ordered Cd0.625Hg0.375Te (Pm), ordered Pm structure with 46% unlike-atom pairs
functional: revPBE
remark: doubtful: it includes the strain energy of another functional's geometry
energy relative to the Pm ordering with 33% unlike pairs: 0.369 meV/atom